DFT results

formula & space group & case & method & remark & result & experimental value \\
\hline
silver aluminum sulfide Ag$_{3}$AlS$_{4}$ & Fmm2 & - & r2SCAN-L & - & DOS near E$_{F}$ (about ±0.4 eV) 0.640 states/eV per atom & - \\
CsKSeF6 & P312 & - & PBEsol+D3(BJ) & - & theoretical energy gap 4.6 eV & - \\
CrB$_{2}$ (chromium diboride) & R$\bar{3}$m & under biaxial strain of -2.4% in the (10$\bar{1}$0) plane & optB88-vdW & - & DOS near E$_{F}$ (about ±0.2 eV) 0.400 states/eV per atom & - \\
OsSbP & Pmn21 & - & DFT (r2SCAN) & - & ΔH$_{f}$ -0.3 eV atom⁻¹ & - \\
indium selenide InSe$_{2}$ & P$\bar{3}$m1 & - & DFT (PBEsol) & - & average volume per atom 23 A^3/atom & - \\
Ta-Nb-Ru-Cu compound TaNbRu$_{2}$Cu$_{4}$ & Pmm2 & -1% [001] uniaxial strain & PET-OMAD-S (machine-learned potential) & - & E(ε) − E(0) 0.527 meV atom⁻¹; tension-positive uniaxial stress -1.199 GPa & - \\
Li$_{2}$PbF$_{6}$ (lithium hexafluoroplumbate(IV)) & R3 & - & HSEsol & - & electron band mass 1.00 m₀ & - \\
Nb3Mn5Co3Zn & P3m1 & - & DFT (PBEsol) & - & average volume per atom 12 A^3/atom & - \\
AlVO$_{4}$ (aluminium orthovanadate) & I4$_{1}$/amd & constrained to the ScVO$_{4}$ lattice & AM05 & - & theoretical E$_{g}$ (direct) 2.718 eV & - \\
InAl$_{3}$P$_{3}$Sb & Pmm2 & -1% [001] uniaxial strain & DFT (r2SCAN) & - & cell parameter a 4.077 Å; b-axis length 4.079 Å; cell parameter along the c axis 11.40 Å; volumetric mass density 3.595 g/cm^3; average nearest-neighbor distance ⟨d$_{NN}$⟩ 2.446 Å; minimum first-shell distance around Al 2.395 Å & - \\
In$_{3}$As$_{2}$Sb & Immm & - & r2SCAN+SOC & - & average volume per atom 25 A^3/atom & - \\
L10 NiFe & - & - & DFT-LDA & - & DOS near E$_{F}$ (about ±0.2 eV) 0.693 states/eV per atom; mean Fermi speed 4.227 10⁵ m/s; spin polarization near E$_{F}$ -11.42 %; largest atomic spin magnetic moment 2.414 μB & Fe0.5Ni0.5 (alloy, Fm-3m): ordered moment = 2.6 μB (for Fe, neutron diffraction and magnetometry) \\
Ag-Hg compound Ag$_{3}$Hg & Pm$\bar{3}$m & - & DFT (PBEsol) & without LO-TO splitting & highest-frequency Γ mode without LO–TO splitting 152 cm^-1 & - \\
lead tin telluride PbSn$_{2}$Te$_{3}$ & P$\bar{3}$m1 & - & mBEEF & - & ΔH$_{f}$ -0.3 eV atom⁻¹ & - \\
BaO4 & P2/m & - & r2SCAN+D3(BJ) & - & ΔH$_{f}$ -1.1 eV atom⁻¹ & - \\
RbCuGeF$_{6}$ & P312 & - & PBE0 & - & theoretical E$_{g}$ (direct) 3.855 eV & - \\